Nb2SrO4 (Pbcm, No. 57) by hybrid DFT (HSE06) -> volume 13.2 Å³/atom
Ti15Cu8SbO40 (P1, No. 1) by DFT (r2SCAN) -> volume 10.7 Å³/atom
GaKSb4 (Pnma, No. 62) by r²SCAN+rVV10 -> volume 32.2 Å³/atom
ThTaN3 (Pnma) by DFT (r2SCAN) -> volume 13.1 Å³/atom
Cd4ZnO5 (I4/m) by hybrid DFT (HSE06) -> volume 12.4 Å³/atom
Ca2CoOsSi2 (P-4m2) by DFT (r2SCAN) -> volume 19.2 Å³/atom
Nd5Ni2Sb (I4/mcm) by DFT (r2SCAN) -> volume 26.7 Å³/atom
Ga3ZnZr3 (C2/m, No. 12) by DFT (r2SCAN) -> volume 18.3 Å³/atom
Y5Si6 (Cmmm, No. 65) by DFT (r2SCAN) -> volume 21.0 Å³/atom
La24In7AlO48 (Cm) by r²SCANh -> volume 16.3 Å³/atom
AlBe2CuTe4 (I-42m, No. 121) by r²SCAN+rVV10 -> volume 24.7 Å³/atom
V8CuCa7O16 (C2/m, No. 12) by r²SCAN+U -> volume 11.4 Å³/atom